Within DFT-HSE06, AlLiO₂ (space group I4̄2d, #122) is found to have a net magnetization of 0.0 Bohr magnetons per atom.
Within Boltzmann equation in r²SCAN, ThHoSbO₂ (space group I4mm, #107) (temperature: 300) is found to have an average lattice thermal conductivity at 300 K from the Boltzmann transport equation with r2SCAN of 6.16 W/m·K, a lattice thermal conductivity along the least conductive direction at 300 K (r2SCAN) of 3.52 W/m·K, a r2SCAN anisotropy ratio (max/min) of the lattice thermal conductivity κL at 300 K of 2.1, a r2SCAN average phonon linewidth-to-frequency ratio at 300 K of 1.5 % and an off-diagonal share of the lattice thermal conductivity at 300 K from r2SCAN Boltzmann transport of 2 %.
Within DFT-r2SCAN, AgSiAs (space group R3m, #160) is found to have a net magnetization of 0.0 Bohr magnetons per atom.
Within r²SCAN+rVV10, RbInTe2 (space group I4/mcm) is found to have a ρ of 5.27 g/cm^3, an E_hull (compound itself excluded from the hull) of -85 meV/atom and a cohesive energy of 3.02 eV/atom.
SnPtLi₂ (space group F4̄3m, #216) was studied in DFT-PBEsol, where its volume per atom equals 15 Å³ per atom.
CuTe₂ (space group Pa3̄, #205) was studied in PBEsol with the coupling to phonons, where its linear specific heat coefficient equals 5.81 mJ/(mol K²).
SnOF₂ (space group Pnma, #62) was studied in r²SCAN+rVV10, where its net magnetization equals 0.0 Bohr magnetons per atom.
Au₃BaRb₂Sb₃ (space group P6₃/mcm, #193) was studied in r²SCAN+rVV10, where its volume per atom equals 32 Å³ per atom.